DFT results

## interstitial O at the Σ5 (310)[001] symmetric tilt grain boundary in bcc Mo, 0.31 nm² of GB area per O atom, stretched perpendicular to the GB plane at 0 K, in-plane lattice parameters fixed, bicrystal of 52 sites, 5.2 Å minimum width, GBs 13 Å apart, strain measured from the undoped bicrystal length, tension taken as positive
GGA-PBEsol results
σ_nn(ε = 0%): -3.4 GPa
σ_nn(ε = 3%): 9.0 GPa
σ_nn(ε = 6%): 16.5 GPa